Calculated properties

an isolated neutral Cr–Br atom pair (lowest state identified, spin-unrestricted SCF) was studied in scalar-relativistic MP2 (remark: less sure, as one determinant describes the pair poorly; unlike r2SCAN's), where its net number of unpaired spins at a separation of 1.1 Å equals 1.
Within scalar-relativistic ωB97M-V, an isolated pair of neutral Mg and Tc atoms (lowest electronic state found, spin-unrestricted) (remark: unlike r2SCAN's) is found to have a net number of unpaired spins at a separation of 0.7 Å of 3 and a net number of unpaired spins at a separation of 1.4 Å of 1.
an isolated neutral I–Lu atom pair (lowest state identified, spin-unrestricted SCF) was studied in scalar-relativistic ωB97M-V (remark: unlike r2SCAN's), where its net number of unpaired spins at a separation of 0.4 Å equals 2, its net number of unpaired spins at a separation of 1 Å equals 0.00, its net number of unpaired spins at a separation of 1.2 Å equals 2, its net number of unpaired spins at a separation of 1.3 Å equals 2 and its net number of unpaired spins at a separation of 1.6 Å equals 0.00.
Within scalar-relativistic r2SCAN, an isolated pair of neutral Kr and Tc atoms (lowest electronic state found, spin-unrestricted) is found to have a net number of unpaired spins at a separation of 0.3 Å of 1, a net number of unpaired spins at a separation of 0.35 Å of 1, a net number of unpaired spins at a separation of 0.4 Å of 1, a net number of unpaired spins at a separation of 0.45 Å of 1, a net number of unpaired spins at a separation of 0.5 Å of 1 and a net number of unpaired spins at a separation of 0.6 Å of 1.
Within scalar-relativistic ωB97M-V, an isolated pair of neutral Ar and Cs atoms (lowest electronic state found, spin-unrestricted) (remark: unlike r2SCAN's) is found to have a net number of unpaired spins at a separation of 1.1 Å of 1.
Within scalar-relativistic ωB97M-V, an isolated pair of neutral Tc and Pb atoms (lowest electronic state found, spin-unrestricted) (remark: unlike r2SCAN's) is found to have a net number of unpaired spins at a separation of 1.6 Å of 1.
Within scalar-relativistic r2SCAN, an isolated pair of neutral Mg and Ag atoms (lowest electronic state found, spin-unrestricted) is found to have a net number of unpaired spins at a separation of 2.2 Å of 1 and a net number of unpaired spins at a separation of 2.4 Å of 1.
an isolated neutral Sc–Hg atom pair (lowest state identified, spin-unrestricted SCF) was studied in scalar-relativistic r2SCAN, where its net number of unpaired spins at a separation of 0.3 Å equals 3, its net number of unpaired spins at a separation of 0.35 Å equals 1, its net number of unpaired spins at a separation of 0.4 Å equals 1, its net number of unpaired spins at a separation of 0.45 Å equals 1, its net number of unpaired spins at a separation of 0.5 Å equals 3 and its net number of unpaired spins at a separation of 0.6 Å equals 5.
an isolated neutral Sn–Lu atom pair (lowest state identified, spin-unrestricted SCF) was studied in scalar-relativistic r2SCAN, where its net number of unpaired spins at a separation of 1.5 Å equals 1, its net number of unpaired spins at a separation of 1.6 Å equals 1, its net number of unpaired spins at a separation of 1.8 Å equals 1, its net number of unpaired spins at a separation of 2 Å equals 1, its net number of unpaired spins at a separation of 2.2 Å equals 1 and its net number of unpaired spins at a separation of 2.4 Å equals 1.
Within scalar-relativistic LDA, an isolated neutral Ag–Pb atom pair (lowest state identified, spin-unrestricted SCF) (remark: unlike r2SCAN's) is found to have a net number of unpaired spins at a separation of 1.6 Å of 1.
Within scalar-relativistic Hartree-Fock, an isolated neutral Ca–Ge atom pair (lowest state identified, spin-unrestricted SCF) (remark: unlike r2SCAN's) is found to have a net number of unpaired spins at a separation of 0.25 Å of 4, a net number of unpaired spins at a separation of 0.9 Å of 4 and a net number of unpaired spins at a separation of 1.8 Å of 2.
Within scalar-relativistic MP2, an isolated pair of neutral V and Pb atoms (lowest electronic state found, spin-unrestricted) (remark: unlike r2SCAN's) is found to have a net number of unpaired spins at a separation of 2 Å of 1, a net number of unpaired spins at a separation of 2.2 Å of 7 and a net number of unpaired spins at a separation of 2.4 Å of 7.
Within scalar-relativistic r2SCAN, an isolated neutral Ca–Hf atom pair (lowest state identified, spin-unrestricted SCF) is found to have a net number of unpaired spins at a separation of 1.3 Å of 4, a net number of unpaired spins at a separation of 1.4 Å of 4, a net number of unpaired spins at a separation of 1.5 Å of 4, a net number of unpaired spins at a separation of 1.6 Å of 4, a net number of unpaired spins at a separation of 1.8 Å of 4 and a net number of unpaired spins at a separation of 2 Å of 4.
Within scalar-relativistic Hartree-Fock, an isolated neutral Ne–Ir atom pair (lowest state identified, spin-unrestricted SCF) (remark: unlike r2SCAN's) is found to have a net number of unpaired spins at a separation of 0.6 Å of 3, a net number of unpaired spins at a separation of 0.7 Å of 3 and a net number of unpaired spins at a separation of 1.8 Å of 3.
an isolated neutral O–Fe atom pair (lowest state identified, spin-unrestricted SCF) was studied in scalar-relativistic MP2 (remark: unlike r2SCAN's), where its net number of unpaired spins at a separation of 0.45 Å equals 0.00, its net number of unpaired spins at a separation of 0.8 Å equals 0.00, its net number of unpaired spins at a separation of 1.1 Å equals 0.00, its net number of unpaired spins at a separation of 1.2 Å equals 0.00 and its net number of unpaired spins at a separation of 1.3 Å equals 0.00.
an isolated neutral Ar–Ta atom pair (lowest state identified, spin-unrestricted SCF) was studied in scalar-relativistic r2SCAN, where its net number of unpaired spins at a separation of 0.3 Å equals 3, its net number of unpaired spins at a separation of 0.35 Å equals 3, its net number of unpaired spins at a separation of 0.4 Å equals 1, its net number of unpaired spins at a separation of 0.45 Å equals 1, its net number of unpaired spins at a separation of 0.5 Å equals 1 and its net number of unpaired spins at a separation of 0.6 Å equals 3.
Within scalar-relativistic MP2, an isolated neutral Br–Ta atom pair (lowest state identified, spin-unrestricted SCF) (remark: less sure, as one determinant describes the pair poorly; unlike r2SCAN's) is found to have a net number of unpaired spins at a separation of 2 Å of 2.
Within scalar-relativistic r2SCAN, an isolated neutral Mg–Nb atom pair (lowest state identified, spin-unrestricted SCF) is found to have a net number of unpaired spins at a separation of 1.1 Å of 3, a net number of unpaired spins at a separation of 1.2 Å of 3, a net number of unpaired spins at a separation of 1.3 Å of 3 and a net number of unpaired spins at a separation of 1.5 Å of 1.
Within scalar-relativistic r2SCAN, an isolated neutral Co–Ir atom pair (lowest state identified, spin-unrestricted SCF) is found to have a net number of unpaired spins at a separation of 1.5 Å of 4, a net number of unpaired spins at a separation of 1.6 Å of 4, a net number of unpaired spins at a separation of 1.8 Å of 4 and a net number of unpaired spins at a separation of 2 Å of 6.
an isolated neutral Br–Hf atom pair (lowest state identified, spin-unrestricted SCF) was studied in scalar-relativistic r2SCAN, where its net number of unpaired spins at a separation of 1.4 Å equals 1, its net number of unpaired spins at a separation of 1.5 Å equals 1, its net number of unpaired spins at a separation of 1.6 Å equals 1, its net number of unpaired spins at a separation of 1.8 Å equals 1, its net number of unpaired spins at a separation of 2 Å equals 1 and its net number of unpaired spins at a separation of 2.2 Å equals 1.
an isolated neutral Sr–Y atom pair (lowest state identified, spin-unrestricted SCF) was studied in scalar-relativistic MP2 (remark: unlike r2SCAN's), where its net number of unpaired spins at a separation of 1 Å equals 1 and its net number of unpaired spins at a separation of 3 Å equals 3.
an isolated neutral V–Sb atom pair (lowest state identified, spin-unrestricted SCF) was studied in scalar-relativistic MP2 (remark: unlike r2SCAN's), where its net number of unpaired spins at a separation of 1.2 Å equals 2, its net number of unpaired spins at a separation of 1.3 Å equals 0.00 and its net number of unpaired spins at a separation of 1.8 Å equals 0.00.
Within scalar-relativistic Hartree-Fock, an isolated pair of neutral F and Ta atoms (lowest electronic state found, spin-unrestricted) (remark: unlike r2SCAN's) is found to have a net number of unpaired spins at a separation of 1.4 Å of 2 and a net number of unpaired spins at a separation of 1.5 Å of 2.
Within scalar-relativistic Hartree-Fock, an isolated neutral Se–Ta atom pair (lowest state identified, spin-unrestricted SCF) (remark: unlike r2SCAN's) is found to have a net number of unpaired spins at a separation of 1.2 Å of 5, a net number of unpaired spins at a separation of 1.3 Å of 5, a net number of unpaired spins at a separation of 1.5 Å of 3, a net number of unpaired spins at a separation of 1.6 Å of 3, a net number of unpaired spins at a separation of 1.8 Å of 3 and a net number of unpaired spins at a separation of 2 Å of 3.